Simulation summary

compound & system & theory & result \\
\hline
reactant complex of the gas-phase ligand exchange Rh(hfac)(CO)2 + AlH(CH3)2 → RhH(CO)2 + Al(hfac)(CH3)2 & singlet; hfac: hexafluoroacetylacetonate & ωB97X-D3(BJ) & Al-O distance (bond that the reaction forms) 1.85 Å; Al-O Mayer bond order (bond that the reaction forms) 0.63 \\
reactant complex of the gas-phase ligand exchange Rh(hfac)(CO)2 + AlCl3 → RhCl(CO)2 + Al(hfac)Cl2 & singlet; hfac: hexafluoroacetylacetonate & ωB97X-D3(BJ) & Al-O distance (bond that the reaction forms) 1.89 Å; Al-O Mayer bond order (bond that the reaction forms) 0.53 \\
intermediate of the gas-phase ligand exchange Ni(acac)2 + Al(CH3)3 → Ni(acac)(CH3) + Al(acac)(CH3)2 & triplet, with both the old and the new bonds; acac: acetylacetonate & ωB97X-D3(BJ) & Al-O distance (bond that the reaction forms) 1.88 Å; Al-O Mayer bond order (bond that the reaction forms) 0.50 \\
the transition state in the aqueous cleavage of the Al-O bond of Al(OH)2(H2O)-OSi(OH)3 (a cluster model of a silicate of Al) by water (helped by NH3) & 3 further explicit waters, etchant at 1 mol/L, hydrolysis; at this point: Al-O breaks and H transfer & B3LYP-D4/C-PCM & Al-O distance (bond to the leaving group) 2.451 Å; magnitude of the imaginary frequency 80 cm-1 \\